Calculations on Na₄Mg(SCN)₆ [P-31c] with r2SCAN yield an average on-site force constant of Na of 26 N/m, an average on-site force constant of Mg of 148 N/m, an average on-site force constant of C of 772 N/m, an average on-site force constant of N of 624 N/m and an average on-site force constant of S of 218 N/m.

Calculations on WTe2 [P-6m2] with r2SCAN+rVV10 yield an average on-site force constant of W of 284 N/m and an average on-site force constant of Te of 175 N/m.

With r2SCAN, we obtain for Cs₃MgH₅ [I4/mcm] an average on-site force constant of Cs of 23 N/m, an average on-site force constant of Mg of 133 N/m and an average on-site force constant of H of 36 N/m.

With r2SCAN+rVV10, we obtain for ZrP2S7 [Fddd] an average on-site force constant of Zr of 189 N/m, an average on-site force constant of P of 380 N/m and an average on-site force constant of S of 165 N/m.

Calculations on Sr3SmRhO6 [R-3c] with r2SCAN yield an average on-site force constant of Sr of 115 N/m, an average on-site force constant of Sm of 293 N/m, an average on-site force constant of Rh of 469 N/m and an average on-site force constant of O of 150 N/m.

Calculations on Mg₂NiO₃ [Immm] with r2SCAN+U yield an average on-site force constant of Mg of 188 N/m, an average on-site force constant of Ni of 210 N/m and an average on-site force constant of O of 195 N/m.

With r2SCAN, we obtain for dolomite calcium magnesium carbonate an average on-site force constant of Ca of 122 N/m, an average on-site force constant of Mg of 161 N/m, an average on-site force constant of C of 919 N/m and an average on-site force constant of O of 406 N/m.

With r2SCAN, we obtain for ZrNi₂P₂ [I4/mmm] an average on-site force constant of Zr of 105 N/m, an average on-site force constant of Ni of 143 N/m and an average on-site force constant of P of 206 N/m.

With r2SCAN, we obtain for CuSi₂P₃ [Cc] an average on-site force constant of Cu of 119 N/m, an average on-site force constant of Si of 236 N/m and an average on-site force constant of P of 220 N/m.

Calculations on Ba₃Bi₂ [P-3m1] with r2SCAN+rVV10 yield an average on-site force constant of Ba of 44 N/m and an average on-site force constant of Bi of 55 N/m.

With r2SCAN, we obtain for YIn(BO₃)₂ [R-3] an average on-site force constant of Y of 212 N/m, an average on-site force constant of In of 265 N/m, an average on-site force constant of B of 617 N/m and an average on-site force constant of O of 323 N/m.

With r2SCAN+U+rVV10, we obtain for FeCl3 [P312] an average on-site force constant of Fe of 146 N/m and an average on-site force constant of Cl of 87 N/m.

With r2SCAN+U+rVV10, we obtain for alpha-vanadyl sulfate an average on-site force constant of V of 496 N/m, an average on-site force constant of S of 1210 N/m and an average on-site force constant of O of 367 N/m.

Calculations on CaFeF4 [C2/c] with r2SCAN+U yield an average on-site force constant of Ca of 145 N/m, an average on-site force constant of Fe of 177 N/m and an average on-site force constant of F of 98 N/m.

With r2SCAN, we obtain for Y₂MgGeO₆ [R-3] an average on-site force constant of Y of 207 N/m, an average on-site force constant of Mg of 214 N/m, an average on-site force constant of Ge of 469 N/m and an average on-site force constant of O of 217 N/m.

Calculations on magnesium sulfide [R3m] with r2SCAN yield an average on-site force constant of Mg of 113 N/m and an average on-site force constant of S of 127 N/m.